DFT results

Calculations on the (110) facet of Ir3V2Zn (P4/mmm, #123) (7.9 Å thick layer) with optB88-vdW yield a work function φ of 5.22 eV.